r2SCAN+U gives AgMoO2F4 (space group C2/m) a largest site-resolved magnetic moment of 0.57 Bohr magnetons and a μ$_{0M}$ of 0.00 T.
DFT-r2SCAN predicts that BaCaTc$_2$O$_6$ (space group Pmn2$_1$) has a largest site-resolved magnetic moment of 1.49 Bohr magnetons, a μ$_{0M}$ of 0.00 T and an energy advantage of parallel spin alignment over the best alternative arrangement of -311 meV per magnetic atom.
DFT-r2SCAN predicts that RbCuFeF$_6$ (space group P1) has a largest site-resolved magnetic moment of 3.95 Bohr magnetons, a μ$_{0M}$ of 0.00 T and an energy advantage of parallel spin alignment over the best alternative arrangement of -57 meV per magnetic atom.
DFT-PBE predicts that LaTiSi (space group I4/mmm) has a largest site-resolved magnetic moment of 0.61 Bohr magnetons, a μ$_{0M}$ of 0.00 T, a magnitude of the spin polarisation of the Fermi-level density of states of 0.0 % and an energy advantage of parallel spin alignment over the best alternative arrangement of -7 meV per magnetic atom.
r2SCAN+rVV10 gives PaOsSe$_4$ (space group P2/m) a largest site-resolved magnetic moment of 0.41 Bohr magnetons, a μ$_{0M}$ of 0.00 T, a magnitude of the spin polarisation of the Fermi-level density of states of 0.0 % and an energy advantage of parallel spin alignment over the best alternative arrangement of -5 meV per magnetic atom.
As measured, ZnMnF6 (R-3) has a saturation moment per atom of 0.359 μB (LiSbF6 type, 4.2 K, magnetization vs 1/H). DFT-r2SCAN predicts that ZnMnF$_6$ (space group R$\bar{3}$) has a largest site-resolved magnetic moment of 2.44 Bohr magnetons, a μ$_{0M}$ of 0.37 T and an energy advantage of parallel spin alignment over the best alternative arrangement of 1 meV per magnetic atom.
DFT-r2SCAN predicts that Li2FeN (space group P6/mmm) has a largest site-resolved magnetic moment of 2.38 Bohr magnetons, a μ$_{0M}$ of 0.00 T, a magnitude of the spin polarisation of the Fermi-level density of states of 0.0 % and an energy advantage of parallel spin alignment over the best alternative arrangement of -263 meV per magnetic atom.
DFT-PBE gives Pb2FeOsO6 (space group I4mm) a largest site-resolved magnetic moment of 3.36 Bohr magnetons, a μ$_{0M}$ of 0.17 T and an energy advantage of parallel spin alignment over the best alternative arrangement of 18 meV per magnetic atom.
DFT-r2SCAN gives infinite-layer BaCuO$_2$ a largest site-resolved magnetic moment of 0.44 Bohr magnetons, a μ$_{0M}$ of 0.00 T, a magnitude of the spin polarisation of the Fermi-level density of states of 0.0 % and an energy advantage of parallel spin alignment over the best alternative arrangement of -20 meV per magnetic atom.
DFT-PBE predicts that V$_6$NiTe (space group Pm$\bar{3}$) has a largest site-resolved magnetic moment of 0.26 Bohr magnetons, a μ$_{0M}$ of 0.19 T, a magnitude of the spin polarisation of the Fermi-level density of states of 24 % and an energy advantage of parallel spin alignment over the best alternative arrangement of 1 meV per magnetic atom.
DFT-PBE predicts that CuFeSe$_2$ (space group P$\bar{4}$2m) has a largest site-resolved magnetic moment of 3.01 Bohr magnetons, a μ$_{0M}$ of 0.00 T, a magnitude of the spin polarisation of the Fermi-level density of states of 0.0 % and an energy advantage of parallel spin alignment over the best alternative arrangement of -416 meV per magnetic atom.
DFT-r2SCAN gives FeOsO$_4$ (space group P2/c) a largest site-resolved magnetic moment of 3.69 Bohr magnetons, a μ$_{0M}$ of 0.37 T, a magnitude of the spin polarisation of the Fermi-level density of states of 27 % and an energy advantage of parallel spin alignment over the best alternative arrangement of 21 meV per magnetic atom.